Calculated properties

Within r²SCAN, AuBiCs<sub>2</sub> [Cmcm] (+3% biaxial strain in the (100) plane) is found to have an average electron effective mass of 0.23 mₑ. An isolated sheet of indium monoselenide (InSe) (+1.6% uniaxial strain along a shortest lattice vector) was studied in vdW-DF-C09, where its average electron effective mass equals 0.18 mₑ.